First-principles data

amorphous SiO2 with 4.1 OH/nm², MoO2Cl2 adsorbed on a full inhibitor layer of HCOOH (bound by HCOOH + OH* → CHO2* + H2O; 4.1 per nm²), 1.45 nm² supercell / optB88-vdW//r²SCAN+rVV10 (remark: not checked against measurements; one patch of a glass that a learned potential made; the slab has a lower form) / molecular ΔE_ads (negative for binding): -0.98 eV
clean TiN(100) surface, tricarbonyl(trimethylenemethane)ruthenium adsorbed on a full inhibitor layer of butylphosphonic acid (bound by BuPO3H2 → PC4H10O3* + ½ H2; 5.6 per nm²), less one molecule per cell,, 1.78 nm² supercell / rev-vdW-DF2//r²SCAN+rVV10 (remark: not checked against measurements) / molecular ΔE_ads (negative for binding): -0.44 eV
amorphous Si3N4 with 4.3 NH2 and 4.3 NH per 100 Å² of surface, tricarbonyl(trimethylenemethane)ruthenium adsorbed on a full inhibitor layer of 2,2,6,6-tetramethyl-3,5-heptanedione (enol) (bound by Hthd + NH2* → C11H19O2* + NH3; 1.7 per nm²), less one molecule per cell,, 1.16 nm² supercell / HSE06-D3(BJ)//r²SCAN+rVV10 (remark: not checked against measurements; one patch of a glass that a learned potential made; the reference layer relaxed to a lower form; the slab has a lower form) / molecular ΔE_ads (negative for binding): -0.79 eV
bare Ru(0001) slab, RuO4 adsorbed on a full inhibitor layer of pivalic acid (bound by tBuCOOH → C5H9O2* + ½ H2; 3.8 per nm²), less one molecule per cell,, 1.57 nm² supercell / rev-vdW-DF2//r²SCAN+rVV10 (remark: not checked against measurements; the inhibitors move aside, over an unknown barrier) / molecular ΔE_ads (negative for binding): -4.02 eV
W(110), with half a layer of O in threefold hollows (2×1), (cyclopentadienyl)tris(dimethylamido)hafnium adsorbed, 1.13 nm² cell / rev-vdW-DF2//r²SCAN+rVV10 (remark: not checked against measurements; crowded by its periodic images) / molecular ΔE_ads (negative for binding): -1.51 eV
amorphous HfO2 with 6.7 OH per nm², (cyclopentadienyl)tris(dimethylamido)hafnium adsorbed on a full inhibitor layer of butyl(dimethylamino)dimethylsilane (bound by SiMe2(nBu)(NMe2) + H* → SiC6H15* + C2H7N; 2.5 per nm²), less one molecule per cell,, 1.19 nm² cell / HSE06-D3(BJ)//r²SCAN+rVV10 (remark: not checked against measurements; one patch of a glass that a learned potential made) / molecular ΔE_ads (negative for binding): -1.03 eV
amorphous Al2O3 with 7.2 OH/nm², tricarbonyl(cycloheptatriene)molybdenum adsorbed on a full inhibitor layer of acetic acid (bound by AcOH + OH* → C2H3O2* + H2O; 5.4 per nm²), less one molecule per cell,, 1.11 nm² supercell / HSE06-D3(BJ)//r²SCAN+rVV10 (remark: not checked against measurements; one patch of a glass that a learned potential made; the reference layer relaxed to a lower form; the slab has a lower form) / molecular ΔE_ads (negative for binding): -0.92 eV